DFT results

We ran PET-OMat-S (machine-learned potential) on Hf8NiCu3 (No. 123) (remark: without LO-TO splitting) and found that its highest Γ-point phonon frequency is 159 cm⁻¹.

When lithium bismuthate (No. 161) is calculated with MACE-MPA-0 (machine-learned potential) (remark: without LO-TO splitting), the highest Γ-point phonon frequency is 617 cm⁻¹.

When Cd6HgS7 (No. 160) is calculated with PET-OMAD-S+D3(BJ) (machine-learned potential) (remark: without LO-TO splitting), the highest Γ-point phonon frequency is 306 cm⁻¹.

We ran DFT (PBEsol) on Fe5B2 (Cmmm) (remark: without LO-TO splitting) and found that its highest Γ-point phonon frequency is 837 cm⁻¹.

When ErSBr (Pmmn) is calculated with rVV10 (remark: without LO-TO splitting), the highest Γ-point phonon frequency is 292 cm⁻¹.

When V2ZrCo3 (P4/mmm) is calculated with DFT (r2SCAN) (remark: doubtful; without LO-TO splitting), the highest Γ-point phonon frequency is 293 cm⁻¹.

When HfWTi2Si4 (No. 25) is calculated with HISS (remark: without LO-TO splitting), the highest Γ-point phonon frequency is 454 cm⁻¹.

We ran PET-OMAD-S (machine-learned potential) on Ba2Ag4Sn3Bi (No. 115) (remark: without LO-TO splitting) and found that its highest Γ-point phonon frequency is 157 cm⁻¹.